Calculated properties

Q: What does LAK on r²SCAN geometries give for an O atom (bonded to 2 Ga and 2 Zn at 1.90 to 2.09 Å) in amorphous Ga-Zn oxide (Ga:Zn = 2:1) (defect-free, quenched sample 1) (remark: such values missed their lab check; a learned potential made the glass)?
A: The ¹⁷O quadrupole coupling constant (C_Q) is 2.88 MHz.

Q: What does RPBE//r²SCAN+rVV10 give for a neutral Ge atom on Si's site in clean silicon(001)-2×1 with its top two layers of germanium (A = 2.36 nm² per surface cell) (remark: r2SCAN+rVV10 missed its lab check)?
A: The third-layer segregation energy between the dimer rows, referenced to the ninth layer, negative if favourable is -0.06 eV, the segregation energy from layer 9 to layer 3 (beneath a dimer row), negative if favorable is -0.03 eV, the segregation energy to the 4th atomic layer from the 9th, between the dimer rows (negative = energetically favored) is -0.03 eV, the E$_{seg}$(9→4), site below a dimer row, negative = favourable is 0.02 eV and the E(layer 6) − E(layer 9) is 0.00 eV.

Q: What does r²SCAN+rVV10 give for the reaction N-H* + InMe3 → N-InMe2* + CH4 (first ligand exchange) on α-cristobalite SiO$_2$(101) functionalized with 4.9 NH$_2$ groups per square nanometer (in-plane supercell area of 1.63 nm²) (remark: the surface is metastable, as it has a lower form)?
A: The highest occupied level of the slab relative to the vacuum level after the reaction and removal of any gaseous product is -5.42 eV, the energy of the slab's lowest unoccupied state relative to the vacuum level after reaction and removal of any gas-phase product is -0.88 eV and the net change over the step in the simulation cell's out-of-plane dipole (positive outwards, initial surface to final surface, any gas-phase product removed) is -0.25 e Å.

Q: What does r2SCAN give for an O vacancy near the interface of SiO2 on Si(001) under 1.5% biaxial compression (a-SiO$_2$ side, 2.7 Å from interface 1, site with 2 Si nearest neighbors) (remark: one site in one model; shallow levels aren't counted)?
A: The charge state of lowest formation energy over the whole Si band gap is 0.00 e.

Task: estimate the LAK on r²SCAN geometries result for an O atom (neighbours Ga at 1.82 Å (which has 4 O), Ga at 1.93 Å (3 O), In at 2.18 Å (5 O); 3.2 Å from the defect) at an O vacancy (charge +1; the missing O was bonded to 1 In and 3 Ga; nearest metals Ga at 1.8 Å, Ga at 2.1 Å, Ga at 2.5 Å, In at 2.5 Å and Ga at 3.2 Å) in amorphous In-Ga-Zn oxide (In:Ga:Zn = 1:4:1) (remark: not checked against measurements; a learned potential made the glass; this form is never the stable one in HSE06).
Answer: A$_{iso}$(¹⁷O) -63.0 MHz, smallest-magnitude principal component of the oxygen-17 hyperfine interaction -50.5 MHz, principal ¹⁷O hyperfine coupling constant of intermediate magnitude -50.7 MHz and largest-magnitude principal component of the oxygen-17 hyperfine interaction -87.7 MHz

Task: estimate the rev-vdW-DF2 result for Co(cyclo[CCHCHCHCH]) adsorbed on Co/Si-terminated CoSi(100) precovered with 13.7 Si per nm² (in-plane cell area 1.17 nm²) (remark: the surface itself rearranges).
Answer: closest Co(ads)–Si(surf) contact 2.22 Å, closest C(ads)–Si(surf) contact 1.89 Å, maximum Co–C bond distance in the adsorbate 2.13 Å and longest carbon-carbon bond length in the adsorbate 1.45 Å

Task: estimate the PBEsol result for the open step along [11-2] on the (111) surface of Cu (space group Fm-3m) (unreconstructed, one layer high, from the vicinal (354) surface with terraces 10.1 Å wide).
Answer: decrease in step formation energy per step period upon structural relaxation 84 meV, additional missing neighbours per period along the step compared with the terraces (within 3.03 Å) 4, period along the step edge 4.37 Å and h$_{step}$ 2.06 Å

Task: estimate the DD-PBE0 result for interstitial O in amorphous In-Ga-Zn-O with an In:Ga:Zn atomic ratio of 2:1:1 (at a site where it rests at charge 0 as a peroxide ion, with O bonded to In at 2.25 Å, In at 2.38 Å, In at 2.43 Å, and O bonded to In at 2.27 Å, Ga at 2.34 Å, In at 2.47 Å) (remark: a learned potential made the glass; not checked against measurements, and a related check on crystals missed; one site in one model; includes a lasting rearrangement of the glass).
Answer: (0/2-) level's depth below the conduction band minimum 1.14 eV and (0/2-) level relative to the valence band maximum 2.06 eV

Q: What does RPBE//rev-vdW-DF2 give for AlClI3 adsorbed on Al/Ir-terminated IrAl(110) (remark: the same calculation in rev-vdW-DF2 missed its lab check; a bond is so stretched that an adsorbate may be little more than its pieces; some starts fell apart, so it may be short-lived)?
A: The formation energy referenced to solid Al and gas-phase HCl, HI and H$_2$ is -5.36 eV.

Q: What does ωB97X-D3(BJ) give for gaseous CF3OCHF2⁺ (doublet, cation of: difluoromethyl trifluoromethyl ether) (remark: the ion is at best metastable)?
A: The Hirshfeld q$_{min}$(F) is 0.01 e, the maximum F partial atomic charge (Hirshfeld) is 0.03 e, the q$_{Hirshfeld}$(CH group) is 0.44 e, the Hirshfeld charge on O is 0.08 e, the stockholder (Hirshfeld) charge on the C atom that carries no H is 0.37 e and the lowest Hirshfeld spin population on a single F atom is 0.02.

Q: What does r²SCAN-D4//ωB97X-D3(BJ) give for the gas-phase DEA channel ZnCl$_2$(AsH$_3$) + e⁻ → ZnCl$_2$⁻ + AsH$_3$ (remark: not checked against measurements)?
A: The minimum energy thermochemically required for the reaction at 0 K is -0.87 eV.

Q: What does ωB97X-D3(BJ) give for the first-order saddle point on the gas-phase protolysis pathway from In(CH$_3$)$_3$ + CH$_3$OH to In(CH$_3$O)(CH$_3$)$_2$ + CH$_4$ (singlet reaction channel)?
A: The imaginary frequency ν‡ (absolute value) is 1337 cm⁻¹ and the sum of Hirshfeld charges on the atoms of the first reactant is 0.11 e.